Computed values

Compound  Theory  Remark  Result
AlAs0.3125P0.6875/In0.1875Al0.8125P on AlAs0.3125P0.6875(001)  HSE06 + spin-orbit coupling  -  CBO (second layer relative to the first layer) 0.057 eV; VBO (first layer relative to the second layer) 0.077 eV; computed bandgap of the first layer 2.094 eV; computed bandgap of the second layer 2.229 eV
LaIr5 on AlAs(001)  DFT-r2SCAN  -  interfacial energy per unit area (γ_int) -0.12 J/m2
HfW₂ deposited on diamond(001)  DFT-r2SCAN  -  interfacial energy per unit area (γ_int) 3.84 J/m2
In₀.₁₂₅Al₀.₈₇₅As₀.₀₆₂₅P₀.₉₃₇₅/GaAs interface, pseudomorphic on GaAs(001)  HSE06 + spin-orbit coupling  -  CBO (second layer relative to the first layer) 0.209 eV; VBO (first layer relative to the second layer) -0.852 eV; computed bandgap of the first layer 1.947 eV; computed bandgap of the second layer 1.304 eV
Fm-3m RbBr(100) on P63/mmc InSe(0001)  r²SCAN+rVV10  -  ideal work of separation (W_sep) 0.20 J/m2; shortest film–substrate distance 3.73 Å; potential step due to the interface dipole -0.22 eV
VRh3 on ZnO(10-10)  r²SCAN with HSE06 band edges  this method failed its lab check  n-type Schottky barrier height -0.04 eV; p-type Schottky barrier height 2.54 eV
MgF₂(110) [P4₂/mnm] deposited on Bi₂O₂Se(101) [I4/mmm]  r²SCAN+rVV10 with HSE06 band edges  -  VBO (film relative to the substrate) -5.77 eV
In(101) on polar orthorhombic hafnia-structured HfO₂(210)  r²SCAN+rVV10  -  equilibrium interface separation d_eq 2.10 Å
Pnma Cr3C(010) on P-4m2 AlGaAs2(100) [zincblende (110)]  r²SCAN+rVV10  -  shortest film–substrate distance 2.27 Å; potential step due to the interface dipole 0.25 eV
Ti(0001) on NaCl(001)  r²SCAN+rVV10  -  equilibrium interface separation d_eq 1.97 Å
P63/m Ti3Se4(10-10) on Cmc21 Si2N2O(110)  r²SCAN+rVV10  this method failed a lab check: work of separation  ideal work of separation (W_sep) 1.51 J/m2
CuAlS₂(101) [I-42d] deposited on HfO₂(210) [Pca2₁]  r²SCAN+rVV10 with HSE06 band edges  -  VBO (film relative to the substrate) 3.11 eV; CBO (film relative to the substrate) 0.20 eV
Sc₃InN(110) [Pm-3m]/Hf₃Te₂(001) [I4/mmm]  r²SCAN+rVV10  -  ideal work of separation (W_sep) 1.25 J/m2; shortest film–substrate distance 2.81 Å; contact potential difference Φ(film) − Φ(substrate) -1.16 eV
Au(001) on C54-structured TiSi₂(111)  r²SCAN+rVV10  -  separation work 2.44 J/m2; effective work of adhesion min(W_sep, 2γ_metal) 2.44 J/m2; Young's contact angle 41 deg; equilibrium interface separation d_eq 1.13 Å
Pt(110) [Fm-3m]/Sb₂S₃(100) [Pnma]  r²SCAN+rVV10  this method failed a lab check: work of separation  ideal work of separation (W_sep) 1.78 J/m2
4H-SiC channel with an a-Al₀.₉Zn₀.₁O₁.₄₅ dielectric  r²SCAN with hybrid band edges  a learned potential made the glass; this method failed a lab check: barrier for electrons  conduction band discontinuity (insulator relative to the semiconductor) 0.44 eV